DFT results

- bimolecular gas-phase addition step H2O + MoO2Br2 → MoO(OH)2Br2: CCSD(T)//ωB97X-D3(BJ) (remark: not checked against measurements) reaction enthalpy at 298 K 20.2 kJ/mol